{"formula": "N2 Ti3", "sg": "C2/m, monoclinic", "xc": "r2SCAN", "formation energy [eV atom⁻¹]": -1.66}
{"formula": "Bi2 Ge2 O7", "sg": "C2/m, monoclinic", "xc": "r2SCAN, without spin-orbit coupling, over all directions", "CBM effective mass [m₀]": 0.53}
{"formula": "AgSbSeO2F6", "sg": "P21/c", "xc": "r2SCAN", "net magnetic moment μ [μB per atom]": 0.00}
{"formula": "Hf1 N16 Pa15", "sg": "Im-3m, cubic", "xc": "r2SCAN", "net magnetic moment μ [μB per atom]": 0.00}
{"formula": "S1 Se2 Ta2", "sg": "P2₁/m, monoclinic", "xc": "r2SCAN", "net magnetic moment μ [μB per atom]": 0.00}
{"formula": "Mn1 Sc1 Si2", "sg": "Pbam, orthorhombic", "xc": "r2SCAN", "minimum site-exchange energy of two unlike atoms [eV]": 1.99}
{"formula": "Pd6 Se1", "sg": "Pnma, orthorhombic", "xc": "r2SCAN", "formation energy [eV atom⁻¹]": -0.04}
{"formula": "Ca4 Co4 O32 P8 Ra1 Sr3", "sg": "P1, triclinic", "xc": "r2SCAN+U", "theoretical density [g/cm^3]": 4.08, "energy relative to competing phases [meV/atom]": 26}
{"formula": "Nd3Fe3Sc2O12", "sg": "Ia-3d", "case": "(211) surface", "xc": "r2SCAN+U", "remark": "may be polar", "surface energy σ [J/m2]": 1.64}
{"formula": "kravtsovite (PdAg₂S)", "case": "(530) slab", "xc": "r2SCAN", "surface energy σ [J/m2]": 0.71}
{"formula": "Al1 Hf4 N2", "sg": "Cmcm, orthorhombic", "xc": "PBEsol", "cell volume per atom [Å³ per atom]": 14.9}
{"formula": "Hf1 In31 Sb32", "sg": "P-43m, cubic", "xc": "HSE06", "calculated band gap E_g [eV]": 0.00}
{"formula": "Ni4 P2 Y1", "sg": "P4₂/mnm, tetragonal", "xc": "r2SCAN", "shear modulus of elasticity [GPa]": 85, "E [GPa]": 220}
{"formula": "Sr23Hf4SnO32", "sg": "Cmmm", "xc": "r2SCAN", "bulk elastic modulus [GPa]": 94}
{"formula": "Ag8 Hg16 In7 Nb1 Se32 (001) surface", "sg": "P1, triclinic", "xc": "r2SCAN+rVV10", "remark": "perhaps lowered by a distortion", "surface energy σ [J/m2]": 0.40}
{"formula": "La2NiGaSi2", "sg": "Pmm2", "xc": "r2SCAN", "bulk elastic modulus [GPa]": 89}